Within r²SCAN+rVV10, AlTi2N MAX phase is found to have a volume of 13.0 Å³ per atom.

WRh5 (space group P-62m) was studied in DFT (PBEsol), where its calculated band gap equals 0.00 eV.

Within PBE0, SnSi3 (space group P-3m1) (remark: doubtful) is found to have a calculated band gap of 1.08 eV.

Within DFT-LDA, trigonal TiSn2S3Se3 (space group No. 156) is found to have a volume of 22.0 Å³ per atom.

Within r²SCAN+D3(BJ), 3R-MoSe2 (space group R3m) (-1.6% uniaxial strain along [0001]) is found to have a mean transverse strain of 0.111 %.

Within HSE06 hybrid DFT, trigonal Sc3As2Bi (space group No. 164) is found to have a calculated band gap of 0.00 eV.

LaLuSi2O7 (space group C2) (on the lattice of YLuSi2O7) was studied in sX-LDA, where its calculated smallest direct gap equals 6.469 eV.

triclinic BiSbO4 (space group No. 1) was studied in r²SCAN+D3(BJ)-ATM (remark: doubtful), where its hole mass (harmonic mean over directions) equals 3.776 m_e.